First-principles data

We ran SevenNet-0 (machine-learned potential) on Ni2CuIn in I4/mmm and found that its G_Hill is 34.60 GPa, its E_VRH is 96.61 GPa, its elastic stiffness c11 is 190.7 GPa, its elastic stiffness c12 is 125.9 GPa, its elastic stiffness c13 is 147.2 GPa and its elastic stiffness c33 is 171.6 GPa.

When CsRbSe in P4/nmm is calculated with r²SCAN, the E_form is -1.26 eV/atom.